Computed values

Compound & Space group & Theory & Result \\
\hline
GaAlN2 & P3m1 & DFT-HSE06 & calculated band-gap energy 4.21 eV \\
TcP$_2$O$_7$ & #4 & r2SCAN shifted to the HSE06 gap & direct optical absorption onset E$_{onset}$ at 1 μm⁻¹ 3.74 eV; calculated absorption onset energy minus bandgap 0.14 eV; direct optical absorption onset E$_{onset}$ at 10 μm⁻¹ 3.94 eV; absorption coefficient at 589 nm from direct transitions 0.00 per μm; ideal solar cell efficiency η (thickness L = 0.5 μm, direct absorption) 0.5 % \\
Y$_5$GaSe$_5$ & #12 & r2SCAN+rVV10 & formation enthalpy -1.91 eV per atom \\
Ru$_5$PdGa$_6$ & #71 & DFT-r2SCAN & formation enthalpy -0.41 eV per atom \\
Ca$_3$HgCl$_8$ & #166 & r2SCAN+rVV10 & density-of-states mass of conduction electrons 0.55 m_0; effective conduction band density of states (300 K) 1e+19 cm⁻³; energy separation to the next conduction band 2.85 eV; m$_h$* 2.3 m_0; hole DOS mass m$_{dh}$ 9.2 m_0; hole effective density of states (Nv) at 300 K 7e+20 cm⁻³ \\
Nb2AuSn & I4/mmm & DFT-r2SCAN & real part ε$_1$ of the complex permittivity for 633 nm light 3.3; imaginary part of the dielectric function at 633 nm 20 \\
CuMn$_2$O$_5$ & #15 & r2SCAN+U & average volume of copper atoms by Bader partitioning 9.6 Å³; average volume of manganese atoms by Bader partitioning 6.8 Å³; average volume of oxygen atoms by Bader partitioning 10.8 Å³ \\
Mn$_2$Rh$_3$Pt$_4$ & #12 & DFT-r2SCAN & bulk modulus B$_0$ 224 GPa \\
CoIr4Ga5 & P4/mmm & DFT-r2SCAN & gallium 4p occupation number per atom 2.2; E$_F$-referenced center of mass of the occupied Ga 4p partial DOS -5.36 eV \\
InGeMoO$_6$ & #102 & r2SCAN+U & principal component of the electric field gradient at the indium site -7.35 ×10²¹ V/m²; EFG asymmetry (In) 0.94; In quadrupolar coupling constant C$_Q$ (absolute value) 137 MHz; highest-frequency In NQR line 21.1 MHz; principal component of the electric field gradient at the germanium site -4.92 ×10²¹ V/m²; EFG asymmetry (Ge) 0.70 \\
Ru$_4$Ga$_3$Sn & #123 & DFT-r2SCAN & 450 nm reflectance 45 %; 550 nm reflectance 41 %; 633 nm reflectance 31 %; 650 nm reflectance 29 % \\
BaSr2CaCu & P4/mmm & DFT-r2SCAN & visible light transmission (VLT) through a 10 nm film 52 %; energy width ΔE of the hyperbolic window 0.00 eV; mean imaginary dielectric constant ε₂ due to interband transitions at wavelengths of 800 to 2500 nm 28 \\